## monoclinic HfO2 (P21/c), vacancy of Hf, charge -3, spin 1/2, about C1 symmetry, nucleus: Hf with 7 O at 2.06 to 2.22 Å, 3.17 Å from the atom with the most spin
HSE06 hybrid DFT results
remark: this charge is never the stable one; the isotropic part lacks core polarization
isotropic hyperfine coupling constant of ¹⁷⁷Hf: -3.53 MHz
axial part (A∥ − A_iso)/2 of the ¹⁷⁷Hf hyperfine tensor: -0.12 MHz

## HfSiO4 (I41/amd), vacancy of Si, charge -3, spin 1/2, about Cs symmetry, nucleus: Hf with 8 O at 1.97 to 2.42 Å, 2.13 Å from the atom with the most spin
r2SCAN on HSE06 geometries results
remark: this charge is never the stable one; the isotropic part lacks core polarization
isotropic hyperfine coupling constant of ¹⁷⁷Hf: 0.64 MHz
axial part (A∥ − A_iso)/2 of the ¹⁷⁷Hf hyperfine tensor: 1.40 MHz

## hafnium zirconium oxide (HfZrO4) (Pc), Al replacing Zr (AlZr), polar orthorhombic phase, Hf and Zr in alternate (001) planes, charge +1, spin 1, about C1 symmetry, nucleus: Hf with 7 O at 2.09 to 2.21 Å, 2.17 Å from the atom with the most spin
DD-PBE0 on HSE06 geometries results
remark: a lower, rearranged state exists; the isotropic part lacks core polarization
isotropic hyperfine coupling constant of ¹⁷⁷Hf: -9.70 MHz
axial part (A∥ − A_iso)/2 of the ¹⁷⁷Hf hyperfine tensor: -0.40 MHz